Calculated properties

abstraction reaction WOF4 + SiH3 → WOF3 + SiH3F in the gas phase by transition-state theory with Eckart tunneling on ωB97M-V//ωB97X-D3(BJ) (remark: not checked against measurements; a lower saddle may exist; strong spin-orbit coupling is left out) -> log10 of the bimolecular rate constant in cm³/(molecule·s) at 100 °C (high-pressure limit) -16.7, log10 of the bimolecular rate constant in cm³/(molecule·s) at 200 °C (high-pressure limit) -16.0, log10 of the bimolecular rate constant in cm³/(molecule·s) at 300 °C (high-pressure limit) -15.5, log10 of the bimolecular rate constant in cm³/(molecule·s) at 400 °C (high-pressure limit) -15.1
the gas-phase protolysis Ru(C2H5)Cp(CO)2 + CH3SH → Ru(CH3S)Cp(CO)2 + C2H6 by transition-state theory with Eckart tunneling on r²SCAN-D4//ωB97X-D3(BJ) (remark: the same calculation in ωB97M-V missed its lab check on rates) -> log10 of the bimolecular rate constant in cm³/(molecule·s) at 100 °C (high-pressure limit) -39.7, log10 of the bimolecular rate constant in cm³/(molecule·s) at 200 °C (high-pressure limit) -34.4, log10 of the bimolecular rate constant in cm³/(molecule·s) at 300 °C (high-pressure limit) -31.0, log10 of the bimolecular rate constant in cm³/(molecule·s) at 400 °C (high-pressure limit) -28.5
Cu(iPr-amd) + O → Cu(CH3CH(CH2)NC(CH3)NCH(CH3)CH3) + OH in the gas phase, iPr-amd: N,N'-diisopropylacetamidinate by transition-state theory with Eckart tunneling on PBE0-D3(BJ)//ωB97X-D3(BJ) (remark: not checked against measurements; in ωB97M-V at 300 °C it's limited by collisions, so only an upper bound; overstated, as the saddle lies below the reactants; the pair may be trapped as a complex) -> log10 of the bimolecular rate constant in cm³/(molecule·s) at 100 °C (high-pressure limit) -9.2, log10 of the bimolecular rate constant in cm³/(molecule·s) at 200 °C (high-pressure limit) -9.2, log10 of the bimolecular rate constant in cm³/(molecule·s) at 300 °C (high-pressure limit) -9.1, log10 of the bimolecular rate constant in cm³/(molecule·s) at 400 °C (high-pressure limit) -9.1
gas-phase reaction Mo(MeCp)(CO)2(NO) + SiH(OSiH3)3 → MoH(CO)2(NO) + Si(OSiH3)3(cyclo[C(CH3)CHCHCHCH]), second reactant: a molecular model of a hydride; surface modeled: silica by transition-state theory with Eckart tunneling on ωB97M-V//ωB97X-D3(BJ) (remark: not checked against measurements) -> log10 of the bimolecular rate constant in cm³/(molecule·s) at 100 °C (high-pressure limit) -49.3, log10 of the bimolecular rate constant in cm³/(molecule·s) at 200 °C (high-pressure limit) -42.0, log10 of the bimolecular rate constant in cm³/(molecule·s) at 300 °C (high-pressure limit) -37.7, log10 of the bimolecular rate constant in cm³/(molecule·s) at 400 °C (high-pressure limit) -34.6